Calculated properties

Within r2SCAN with hybrid band edges, the a-BeO/InAs interface (remark: a learned potential made the glass; this method failed its lab check) is found to have a conduction band offset (BeO minus InAs) of 4.703 eV and a valence band offset (barrier for holes from InAs into BeO) of 3.396 eV. Cu2As on GaN(000-1) was studied in r2SCAN with HSE06 band edges (remark: this method failed its lab check), where its electron injection barrier equals 2.19 eV and its hole injection barrier equals 0.96 eV.